Calculated properties

r2SCAN predicts that Sc3NiSn2 in Pnma has an enthalpy of formation of -0.66 eV atom⁻¹. r2SCAN gives Ca2ZrSi4O12 in P21/m an enthalpy of formation of -3.27 eV atom⁻¹. r2SCAN+rVV10 predicts that Pb2Sb2Te5 in P-3m1 has a calculated density of 7.16 g/cc, a formation energy ΔE_cp relative to the most competing phases of 10 meV per atom and an atomisation energy per atom of 2.98 eV atom⁻¹. r2SCAN predicts that Ta54Be in P4/mmm (no spin) has an enthalpy of formation of 0.04 eV atom⁻¹. PBEsol gives Ta5Au in Cmmm a mean atomic volume of 17.4 Å³ per atom. r2SCAN, against HSE06's band edges gives interstitial N in Sc2Se3 in Fddd an acceptor ionization energy of 0.20 eV and a deepest defect energy level (above the VBM or below the CBM, whichever is closer) of 0.20 eV. r2SCAN predicts that NaPbBi2 in Cmm2 has a calculated density of 8.75 g/cc, a formation energy ΔE_cp relative to the most competing phases of 35 meV per atom, an atomisation energy per atom of 2.29 eV atom⁻¹ and a total DOS at the Fermi energy of 0.38 per eV per atom. r2SCAN gives Ag16BiMg8Ga7F56 in C2/m a calculated density of 5.30 g/cc, a formation energy ΔE_cp relative to the most competing phases of 9 meV per atom and an atomisation energy per atom of 4.02 eV atom⁻¹. r2SCAN+rVV10 predicts that Sc6In2N in Fm-3m has an enthalpy of formation of -0.85 eV atom⁻¹. r2SCAN gives Zr2V2C3 in C2/m a net spin moment of 0.00 μB per atom. r2SCAN predicts that CaY3Ti4O12 in Pm has a mean atomic volume of 11.4 Å³ per atom. r2SCAN gives UV2O6 (10-11) in P-31m an adsorption energy of intact CH4 (r²SCAN) of -0.20 eV. r2SCAN+rVV10 predicts that As2Se2S in Pnma has a mean atomic volume of 23.5 Å³ per atom. r2SCAN, for its lowest face predicts that fluorite-type AuGa2 has a surface energy γ of 0.75 J/m^2 and a WF of 4.37 eV. HSE06 predicts that NaAlTi3O8 in Cm has a calculated E_g^dir of 4.44 eV. r2SCAN+rVV10 gives Ag3Ga in P-6m2 a shear modulus of elasticity of 35 GPa and an E-modulus of 95 GPa. r2SCAN+rVV10 gives BeCdGe2As4 in I-4 a mean atomic volume of 22.2 Å³ per atom. r2SCAN+rVV10 gives Hf2Te in C2/m an elongation of the equilibrium crystal habit of 1.42, a Wulff shape flatness of 1.295, a Wulff area fraction of the main facet family of 37 %, a weighted surface energy of the Wulff shape of 1.15 J/m^2, a formation energy E_f of 5 nm NPs of -0.347 eV atom⁻¹ and a sphericity Ψ of the equilibrium particle shape of 0.87. r2SCAN predicts that WTc2Si (110) in Fm-3m has a γ_surf of 2.76 J/m^2. r2SCAN gives KNd(SO4)2 in C2/m a calculated density of 3.82 g/cc and a formation energy ΔE_cp relative to the most competing phases of 8 meV per atom. Experiment gives KNd(SO4)2 (triclinic, P-1) a density of 3.7 g/cm³ (pycnometry). r2SCANh predicts that Mg15MnS16 in Im-3m has a calculated density of 2.75 g/cc and a formation energy ΔE_cp relative to the most competing phases of 1 meV per atom. r2SCAN+rVV10 predicts that the (0001) surface of GaSiS3 in P-31m has a γ_surf of 0.14 J/m^2. HSE06 predicts that Na6MgZr3Si2O8(PO4)4 in P1 has a calculated electronic band gap of 6.12 eV. r2SCAN+U predicts that Mn(BF4)F in Pnma has a K_0 of 25 GPa. r2SCAN predicts that Ti3Si (130) in P42/n has a γ_surf of 2.10 J/m^2. r2SCAN predicts that Ra3Zn2Ga (010) in C2/c has a workfunction of 1.94 eV. r2SCAN+rVV10 gives LuAlB4 (001) in Cmmm a γ_surf of 2.32 J/m^2. r2SCAN predicts that Cu5Au6 (100) in Immm has a γ_surf of 1.17 J/m^2. HSE06+D3 predicts that BaTe2O6 in Cmcm has an enthalpy of formation of -1.63 eV atom⁻¹. r2SCAN predicts that Sc35IrSb18P18 in P3m1 has a shear modulus of elasticity of 51 GPa and an E-modulus of 127 GPa. HSE06 gives BiNb3O9 in P21/m (carriers: electrons) a minimum eigenvalue of the electron effective mass tensor at the HSE06 level of 0.56 m0, a m_e* (HSE06, heaviest direction) of 3.34 m0, an assured conduction-band density of states effective mass at the HSE06 level of 1.23 m0, a HSE06 conduction-band complexity factor of 2, an assured HSE06 conduction-band complexity factor of 1.3 and a smallest HSE06 direct gap between the first and second conduction bands near the band edge of 0.06 eV. r2SCAN gives Ti16Cu32H in Fmm2 (no spin) a calculated electronic band gap of 0.00 eV.